First-principles data

rev-vdW-DF2 gives trigonal Al<sub>3</sub>As<sub>3</sub>Si<sub>3</sub>Se<sub>2</sub>S (P31m, No. 157) a computed electronic band gap of 0.89 eV.

r2SCAN gives orthorhombic MnPtNi<sub>4</sub> (Cmmm, No. 65) a lowest zone-centre optic mode frequency (negative when imaginary) of 135.2 cm-1.